Calculated properties

MgZnTe2 in I-42d, (110) surface by r2SCAN+rVV10 → surface energy 0.45 J/m2
ZrFe3Ge2 in P63/mmc by DFT-r2SCAN → shear modulus 59 GPa, Young's modulus 155 GPa
trirutile VTa2O6 by r2SCAN+DMFT at 600 K with no U on the anions → photon energy at which an insulator's absorption reaches 5 per μm by DMFT 2.4 eV, solar absorptance of an insulator's 200 nm film by DMFT 23 %, absorption coefficient at 633 nm by DMFT 0.0 per μm, reflectance at 633 nm by DMFT 18 %, gap of the paramagnet in DMFT's optics 2.0 eV
Ag2CdSnSeS3 in Cm by DFT-r2SCAN → volume 25.3 Å³/atom
tetragonal Pt2Rh5 in No. 139 by DFT-r2SCAN → formation energy -0.01 eV/atom
CdI2-type silicon(IV) sulfide in No. 164 by MPB, on r2SCAN with the gap of HSE06 → least pitch of two waveguides at 1310 nm 1228 nm
hexagonal trilithium arsenide (Li3As) in No. 194 by DFT-HSE06 → net magnetic moment 0.00 μB/atom
MnP-type palladium monogermanide, element: Pd by r2SCAN, harmonic → lowest optical phonon at Γ (negative if imaginary) by r2SCAN 85 cm⁻¹, highest phonon at Γ without the LO shift by r2SCAN 236 cm⁻¹, lowest phonon among the waves that double the cell (negative if imaginary) by r2SCAN 57 cm⁻¹, most imaginary phonon (negative, or 0 if there is none) by r2SCAN 0 cm⁻¹, top of the phonon spectrum by r2SCAN 236 cm⁻¹, mean phonon frequency by r2SCAN 146 cm⁻¹
hexagonal Fe3Zr2Ge in No. 194, (21-30) surface plane by DFT-r2SCAN → surface energy 2.26 J/m2
SrCdF4 in I41/a, (211) surface by DFT-r2SCAN (remark: perhaps lowered by a distortion) → surface energy 0.59 J/m2
orthorhombic Ni3Sc2B6 in No. 65 by DFT-r2SCAN → bulk modulus 213 GPa
tetragonal Tb5As4S in No. 87, (310) surface plane by DFT-r2SCAN → surface energy 0.74 J/m2